DFT-LDA predicts that Al,F-codoped monoclinic ZrO₂ (P21/c) with Al on 3.12% of cation sites and F on 1.56% of anion sites (relaxed lattice parameters and positions (zero stress), one Zr₃₁AlO₆₃F SQS, no configurational averaging) has a one third of the trace of the static dielectric tensor at fixed strain of 19.2, an ε_min^S (static, smallest principal value) of 15.8, a median principal value of the static relative permittivity tensor, constant strain of 20.2 and a highest principal static relative permittivity at constant strain of 21.5.

RPBE on rescaled r2SCAN geometries predicts that a free-standing 1.81 nm thick (110) film of MoSi2 [I4/mmm] (8 atomic layers, with 5.6 O atoms/nm² adsorbed in an ordered layer on the top face, 300 K, current along [1-1-1]) (remark: not checked against measurements) has a ballistic conductance normalised to width of 5.45 G₀/nm, a ballistic conductance per unit cross-sectional area of 0.231 ×10¹⁵ S/m², a ballistic conductance per area normalized to the bulk value of 1.59, a conductivity ratio σ/σ_bulk assuming equal, constant relaxation times of 0.887 and a G_bal/G_bal,clean along the same crystal direction of 0.794.